DFT results

- K3NpO4(OH)2·2H2O(0 0 1) slab in No. 14, terminated by O2H over H, from the bulk band edges: r2SCAN conduction band minimum below the vacuum level 4.11 eV
- BaZn3ScGaO7(11-20) slab in No. 186, terminated by a half-occupied layer of Zn2O4 over BaZnScGaO3, from the bulk band edges: r2SCAN conduction band minimum below the vacuum level 3.18 eV
- BaNpO2(PO4)·H2O in P21/c, (011) surface, ending in H (out of OH) over O (out of OH), NpO2 (out of NpO2H), O, H (out of NpO2H), H, H (out of OH), O (out of OH) and P, from the bulk band edges: HSE06 conduction band minimum below the vacuum level 2.14 eV
- In4As3P(1 1 0) slab in No. 215, terminated by In2AsP over In2As2, from the bulk band edges: HSE06 conduction band minimum below the vacuum level 4.64 eV
- beta-rhenium(IV) chloride(0 1 0) slab, terminated by 2 Cl over 2 Cl, from the bulk band edges: HSE06 conduction band minimum below the vacuum level 5.12 eV
- YAg(CO3)2 in C2/c, (11-1) surface, ending in O over CO, O, Ag, O and YCO2, from the bulk band edges: HSE06 conduction band minimum below the vacuum level 4.26 eV
- Ag2RuO2F4(0 0 1) slab in No. 12, terminated by O over Ag, from the bulk band edges: HSE06 conduction band minimum below the vacuum level 5.27 eV
- SrHfGe2O7(1 0 0) slab in No. 5, terminated by GeO over O, from the bulk band edges: r2SCAN conduction band minimum below the vacuum level 3.54 eV
- GaAlS3 in Cc, (010) surface, ending in GaS (out of GaAlS3) over AlS2 (out of GaAlS3) and GaAlS3, from the bulk band edges: r2SCAN conduction band minimum below the vacuum level 3.42 eV
- VOF3 (vanadium trifluoride oxide) in No. 14, (0 0 1)-oriented surface, terminated by F over F, from the bulk band edges: HSE06 conduction band minimum below the vacuum level 6.04 eV
- GdBiO4(1 0 -1) slab in No. 14, terminated by a half-occupied layer of O over 2 O, a half-occupied layer of O and Bi, from the bulk band edges: HSE06 conduction band minimum below the vacuum level 5.67 eV
- Cd2Ge2As3P(1 1 -1) slab in No. 5, terminated by As over Ge, from the bulk band edges: r2SCAN+rVV10 conduction band minimum below the vacuum level 4.66 eV
- Hg3BeS4 in I-42m, (102) surface, ending in S over Hg3BeS2, from the bulk band edges: r2SCAN conduction band minimum below the vacuum level 5.18 eV
- CaLa2TiO6(1 1 1) slab in No. 14, terminated by O over O and 2 O, from the bulk band edges: HSE06 conduction band minimum below the vacuum level 1.73 eV
- CrPSe3S in C2/m, (001) surface, ending in 2 Se over Se, from the bulk band edges: HSE06 conduction band minimum below the vacuum level 4.75 eV
- C15H12CoN6O3(1 0 0) slab in No. 2, terminated by N (out of CNH2) over N, C (out of C3NH), C, C, 2 C, H, C2NH (out of C3NH), C, C, NH, CH2 (out of CNH2) and H, from the bulk band edges: HSE06 conduction band minimum below the vacuum level 3.02 eV
- BaMnSbF in P4/nmm, (102) surface, ending in MnF over Sb, from the bulk band edges: r2SCAN+rVV10 conduction band minimum below the vacuum level 2.59 eV
- Be2SnGeP4(1 0 1) slab in No. 82, terminated by P over Be, from the bulk band edges: r2SCAN conduction band minimum below the vacuum level 4.27 eV
- KVO3 (potassium vanadium trioxide) in No. 57, (1 0 0)-oriented surface, terminated by K over O, from the bulk band edges: HSE06 conduction band minimum below the vacuum level 1.48 eV
- Sr2CrN3(0 0 1) slab in No. 2, terminated by N over Sr, from the bulk band edges: r2SCAN conduction band minimum below the vacuum level 2.34 eV
- RbVP2S7 in C2, (10-1) surface, ending in P over S, from the bulk band edges: r2SCAN+rVV10 conduction band minimum below the vacuum level 4.72 eV
- CdZnGe2P4 in I-4, (001) surface, ending in half a plane of P over CdGe, from the bulk band edges: r2SCAN conduction band minimum below the vacuum level 4.17 eV
- PtVO4(1 0 0) slab in No. 109, terminated by O over PtVO2, from the bulk band edges: r2SCAN conduction band minimum below the vacuum level 5.52 eV
- RuSi2(0 0 1) slab in No. 64, terminated by a half-occupied layer of Si over 2 Ru, from the bulk band edges: r2SCAN conduction band minimum below the vacuum level 3.53 eV